Task: estimate the HSE06 result for BaCa$_6$O$_7$ (Immm).
Answer: ΔE$_f$ -2.87 eV atom⁻¹

Task: estimate the r²SCAN+rVV10 result for BaNH (Pnma).
Answer: ΔE$_f$ -0.78 eV atom⁻¹
Experimentally, BaNH (Fm-3m) has a formation enthalpy of -53.8 kcal/mol, or -0.778 eV/atom (298 K).

Q: What does r²SCAN give for Sr$_2$(O$_2$)F$_2$ (C2/m)?
A: The average volume per atom is 15.0 Å^3/atom.

Q: What does r²SCAN give for SnBi (P$\bar{3}$m1)?
A: The total magnetic moment per atom is 0.00 Bohr magnetons per atom.

Task: estimate the HSE06 result for VSbO4 (Pnna).
Answer: calculated E$_g$ 2.38 eV

Task: estimate the r²SCAN result for ordered Hf$_{0.5}$Zr$_{0.5}$F$_4$ (P$\bar{4}$).
Answer: total magnetic moment per atom 0.00 Bohr magnetons per atom

Q: What does r²SCAN give for KZr$_3$C$_2$O$_2$ (R$\bar{3}$m)?
A: The total magnetic moment per atom is 0.00 Bohr magnetons per atom.

Q: What does HSE06 give for PbBrF (P-6m2)?
A: The calculated E$_g$ is 3.64 eV.

Task: estimate the r²SCAN result for LuSn$_2$ (Cmcm).
Answer: total magnetic moment per atom 0.00 Bohr magnetons per atom

Q: What does r²SCAN give for NaMgVO4 (Cmcm) (temperature: 300)?
A: The lattice thermal conductivity along the c axis at 300 K (BTE, r2SCAN) is 3.31 W m⁻¹ K⁻¹.

Task: estimate the r²SCAN+rVV10 result for Ba2PoO4 (I4/mmm).
Answer: average volume per atom 18.6 Å^3/atom

Q: What does HSE06 give for RbLiWO4 (Pc)?
A: The calculated E$_g$ is 6.32 eV.